Computed values

formula & system & functional & remark & quadrupole coupling C_Q of ¹¹⁵In [MHz] \\
\hline
indium zinc oxide (amorphous, 5 In per 1 Zn) & In atom (bonded to 6 O at 2.07 to 2.39 Å) (the higher in coupling of 2 such), defect-free, melt-quenched sample 3 & HSE06 on r2SCAN geometries & such values missed their lab check, which had only other elements; a learned potential made the glass; the sign means little, as η is near 1 & -95 \\